Simulation summary

formula; case; method; remark; result
N on O's site in amorphous In-Ga-Zn oxide (In:Ga:Zn = 2:2:1); at an O site originally bonded to In at 2.04 Å, In at 2.06 Å, In at 2.07 Å; HSE; "a learned potential made the glass; not checked against measurements, and a related check on crystals missed; the RPA puts such levels lower in energy; one site in one model"; transition level below conduction band (+1/-1) 1.08 eV
amorphous indium gallium zinc oxide (In:Ga:Zn = 2:1:3 in atomic ratio) with interstitial oxygen; at a site where it rests at charge 0 as a peroxide ion, with O bonded to Zn at 1.95 Å, Zn at 1.97 Å, Zn at 2.43 Å, and O bonded to Zn at 1.95 Å, In at 2.22 Å; DD-PBE0; "a learned potential made the glass; not checked against measurements, and a related check on crystals missed; a single hole may be bound too weakly; one site in one model; a lower form of another sort isn't counted"; "transition level below conduction band (0/-1) 0.32 eV; transition level below conduction band (-1/-2) 1.81 eV; transition level above valence band (0/-1) 2.71 eV; transition level above valence band (-1/-2) 1.22 eV"
nitrogen substituting for oxygen in amorphous InGaZnO4 with a low density of 5.24 g/cm³; O site with Ga–O = 1.91 Å, Zn–O = 1.95 Å and In–O = 2.17 Å before defect formation; r²SCAN; "a learned potential made the glass; not checked against measurements, and a related check on crystals missed; a single hole may be bound too weakly; one site in one model"; "transition level below conduction band (0/-1) 0.78 eV; transition level above valence band (0/-1) 0.72 eV"
amorphous indium gallium oxide (3:1 In:Ga) with one O replaced by N; where the host O had one 2.01 Å bond to Ga and three bonds to In of 2.07, 2.08 and 2.28 Å; DD-PBE0; "a learned potential made the glass; not checked against measurements, and a related check on crystals missed; one site in one model"; "transition level below conduction band (+1/-1) 0.93 eV; transition level above valence band (+1/-1) 2.02 eV"